B2GP-PLYP-D3(BJ)//ωB97X-D3(BJ) gives gaseous CHCl3 (name: trichloromethane) a vertical ionization energy of 11.28 eV and an adiabatic ionization energy of 11.05 eV. B2GP-PLYP-D3(BJ)//ωB97X-D3(BJ) predicts that gaseous SiH(NSi2H6) (name: (disilylamido)hydridosilicon) (remark: not checked against measurements) has a vertical ionization energy of 8.63 eV, an adiabatic ionization energy of 7.99 eV, a vertical electron affinity of 0.43 eV, an adiabatic electron affinity of 0.74 eV and an anion vertical detachment energy of 1.01 eV. ωB97M-V//ωB97X-D3(BJ) gives gaseous Cu(NH2)2 (name: diamidocopper) (remark: not checked against measurements; the double hybrid and the other functionals disagree; spin-contaminated) a vertical ionization energy of 8.11 eV. r2SCAN-D4//ωB97X-D3(BJ) gives gaseous Bi(OH)2 (name: dihydroxobismuth) (remark: not checked against measurements) a vertical ionization energy of 7.87 eV, an adiabatic ionization energy of 7.51 eV, a vertical electron affinity of 0.94 eV, an adiabatic electron affinity of 1.24 eV and an anion vertical detachment energy of 1.36 eV. r2SCAN-D4//ωB97X-D3(BJ) gives gaseous Rh(thd) (name: (2,2,6,6-tetramethyl-3,5-heptanedionato)rhodium) (remark: not checked against measurements; a ground state's spin is unsure) a vertical ionization energy of 6.59 eV, an adiabatic ionization energy of 6.50 eV, a vertical electron affinity of 0.79 eV, an adiabatic electron affinity of 0.84 eV and an anion vertical detachment energy of 1.04 eV. B2GP-PLYP-D3(BJ)//ωB97X-D3(BJ) gives gaseous Zn(OtBu)2 (name: bis(tert-butoxo)zinc) (remark: not checked against measurements) a vertical ionization energy of 9.44 eV, an adiabatic ionization energy of 9.00 eV, an adiabatic electron affinity of 0.39 eV and an anion vertical detachment energy of 1.67 eV. r2SCAN-D4//ωB97X-D3(BJ) predicts that gaseous V(O)Me3 (name: trimethyloxovanadium) (remark: not checked against measurements) has a vertical ionization energy of 9.83 eV, an adiabatic ionization energy (the cation is rearranged) of 7.73 eV, a vertical electron affinity of 0.60 eV, an adiabatic electron affinity of 1.18 eV and an anion vertical detachment energy of 1.57 eV. ωB97M-V//ωB97X-D3(BJ) gives gaseous Mg(NCO)2 (name: bis(isocyanato)magnesium) (remark: not checked against measurements) a vertical ionization energy of 10.76 eV, an adiabatic ionization energy of 10.58 eV, a vertical electron affinity of 0.43 eV, an adiabatic electron affinity of 1.13 eV and an anion vertical detachment energy of 1.97 eV. r2SCAN-D4//ωB97X-D3(BJ) predicts that gaseous Ru(NMe2)3 (name: tris(dimethylamido)ruthenium) (remark: not checked against measurements) has a vertical ionization energy of 6.67 eV, an adiabatic ionization energy of 6.08 eV, a vertical electron affinity of 0.42 eV, an adiabatic electron affinity of 0.58 eV and an anion vertical detachment energy of 0.51 eV. PBE0-D3(BJ)//ωB97X-D3(BJ) gives gaseous Si(NMe2)2(OEt) (name: bis(dimethylamido)(ethoxo)silicon) (remark: not checked against measurements) a vertical ionization energy of 6.74 eV, an adiabatic ionization energy of 5.31 eV, a vertical electron affinity of 0.19 eV, an adiabatic electron affinity of 1.02 eV and an anion vertical detachment energy of 1.66 eV. CCSD(T)//ωB97X-D3(BJ) gives gaseous ZrS (name: zirconium monosulfide) (remark: not checked against measurements; a ground state's spin is unsure; not a one-electron transition, so may not be a spectrum's first strong band) a vertical ionization energy of 6.93 eV. B2GP-PLYP-D3(BJ)//ωB97X-D3(BJ) predicts that gaseous Ru(OH)3 (name: trihydroxoruthenium) (remark: not checked against measurements) has a vertical ionization energy of 8.62 eV, an adiabatic ionization energy of 8.39 eV and a vertical electron affinity of 1.27 eV. CCSD(T)//ωB97X-D3(BJ) gives gaseous SiH2(OH) (name: dihydrido(hydroxo)silicon) (remark: not checked against measurements) a vertical ionization energy of 8.30 eV, an adiabatic ionization energy of 7.28 eV, a vertical electron affinity of 0.54 eV, an adiabatic electron affinity of 1.17 eV and an anion vertical detachment energy of 1.88 eV. CCSD(T)//ωB97X-D3(BJ) gives gaseous AsHF (name: fluorohydridoarsenic) (remark: not checked against measurements) a vertical ionization energy of 9.28 eV, an adiabatic ionization energy of 9.20 eV, a vertical electron affinity of 1.10 eV, an adiabatic electron affinity of 1.22 eV and an anion vertical detachment energy of 1.30 eV. ωB97M-V//ωB97X-D3(BJ) predicts that gaseous Ru(allyl)Br(CO)3 (name: (allyl)bromotricarbonylruthenium) (remark: not checked against measurements) has a vertical ionization energy of 8.82 eV, an adiabatic ionization energy of 8.28 eV, an adiabatic electron affinity (the anion is rearranged) of 1.07 eV and an anion vertical detachment energy (the anion is rearranged) of 2.66 eV. CCSD(T)//ωB97X-D3(BJ) predicts that gaseous Si(vinyl)F (name: fluoro(vinyl)silicon) (remark: not checked against measurements) has a vertical ionization energy of 9.18 eV, an adiabatic ionization energy of 8.81 eV, a vertical electron affinity of 0.42 eV, an adiabatic electron affinity of 0.70 eV and an anion vertical detachment energy of 0.80 eV.